Computed values

c-boron nitride, C_N–O_N center, charge +1, spin 1/2, about C1 symmetry, nucleus: N with 4 B at 1.56 to 1.59 Å, 2.5 Å from the atom with the most spin / HSE06 / ¹⁴N HFC principal value Aii (lowest in magnitude) 3.59 MHz / ¹⁴N principal hyperfine coupling constant (middle by magnitude) 3.61 MHz / principal ¹⁴N hyperfine coupling constant of largest magnitude 15.6 MHz / core contribution to A_iso(¹⁴N) -3.82 MHz
aluminium nitride, Li_Al–Sc_Al center, charge +1, spin 3/2, about Cs symmetry, nucleus: N with 2 Al at 1.86 Å, 1 Li at 1.99 Å and 1 Sc at 2.03 Å, 3.28 Å from the atom with the most spin / HSE06 / ¹⁴N HFC principal value Aii (lowest in magnitude) 3.01 MHz / ¹⁴N principal hyperfine coupling constant (middle by magnitude) 3.75 MHz / principal ¹⁴N hyperfine coupling constant of largest magnitude 12.5 MHz / core contribution to A_iso(¹⁴N) -4.36 MHz
gallium mononitride, As_N–Zn_Ga center, charge 0, spin 1/2, about Cs symmetry, nucleus: N with 3 Ga at 1.92 to 1.93 Å and 1 Zn at 1.96 Å, 3.27 Å from the atom with the most spin / HSE06 / ¹⁴N HFC principal value Aii (lowest in magnitude) 3.25 MHz / ¹⁴N principal hyperfine coupling constant (middle by magnitude) 3.31 MHz / principal ¹⁴N hyperfine coupling constant of largest magnitude 14.1 MHz / core contribution to A_iso(¹⁴N) -3.53 MHz
beta-trisilicon tetranitride in P6₃/m, no. 176, B_Si–Ge_Si center, charge 0, spin 1/2, about Cs symmetry, nucleus: N with 1 B at 1.58 Å and 2 Si at 1.73 Å, 2.59 Å from the atom with the most spin, mean of 2 alike / HSE06 / ¹⁴N HFC principal value Aii (lowest in magnitude) 1.50 MHz / ¹⁴N principal hyperfine coupling constant (middle by magnitude) 1.55 MHz / principal ¹⁴N hyperfine coupling constant of largest magnitude 6.65 MHz / core contribution to A_iso(¹⁴N) -1.49 MHz
magnesium monoxide, N_O–V_O center, charge +2, spin 1/2, about C2 symmetry, nucleus: N with 6 Mg at 2.07 to 2.22 Å, part of the defect and with the most spin / HSE06 / ¹⁴N HFC principal value Aii (lowest in magnitude) -22.5 MHz / ¹⁴N principal hyperfine coupling constant (middle by magnitude) -24.4 MHz / principal ¹⁴N hyperfine coupling constant of largest magnitude 84.0 MHz / core contribution to A_iso(¹⁴N) -36.0 MHz